Calculated properties

| crystal | space group | system | functional | remark | E$_{surf}$ [J m⁻²] | experiment |
|---|---|---|---|---|---|---|
| AlInMgSiO$_{6}$ | No. 4 | (101) surface plane | r2SCAN meta-GGA | - | 1.33 | - |
| beta-boron oxide | No. 36 | (100) surface plane | r2SCAN meta-GGA | - | 0.81 | B2O3 (phase not stated): mean surface energy = 0.096 J/m² (solid) |
| CaSi$_{2}$S$_{5}$ | No. 12 | (111) surface plane | r2SCAN meta-GGA | perhaps lowered by a distortion | 0.13 | - |
| Cu$_{2}$Ba$_{3}$LiSe$_{2}$SF$_{3}$ | No. 59 | (301) surface plane | r2SCAN meta-GGA | - | 0.52 | - |
| Rb2Na | P63/mmc | (11-26) surface | r2SCAN+rVV10 | perhaps lowered by a distortion | 0.09 | - |
| Al$_{3}$Ga$_{5}$SiO$_{14}$ | No. 146 | (21$\bar{3}$4) surface plane | r2SCAN meta-GGA | - | 1.44 | - |
| Ga$_{2}$Hg$_{6}$Se$_{9}$ | No. 118 | (101) surface plane | r2SCAN meta-GGA | - | 0.31 | - |
| Ru2TiSb | I4/mmm | (102) surface | r2SCAN meta-GGA | - | 1.69 | - |
| Ba3GeI2 | C2/m | (001) surface | r2SCAN meta-GGA | may be polar | 0.47 | - |
| L21 GaTiNi$_{2}$ | - | (111) surface plane, spin-restricted | r2SCAN meta-GGA | - | 2.17 | - |
| ordered In$_{0.2}$Ga$_{0.8}$As | No. 4 | (10$\bar{3}$) surface plane | r2SCAN+rVV10 | - | 0.71 | - |
| CaAs$_{2}$ | No. 11 | (110) surface plane | r2SCAN+rVV10 | perhaps lowered by a distortion | 0.70 | - |
| Pt$_{2}$Rh$_{5}$ | No. 166 | (0001) surface plane | r2SCAN meta-GGA | - | 1.32 | - |
| V7Mn6Fe2 | I4/mmm | (105) surface | r2SCAN meta-GGA | - | 2.47 | - |
| Bi$_{2}$AgTe$_{4}$ | No. 12 | (001) surface plane | r2SCAN+rVV10 | - | 0.25 | - |
| Mo$_{5}$TaHTe$_{8}$ | No. 2 | (010) surface plane | r2SCAN meta-GGA | - | 0.29 | - |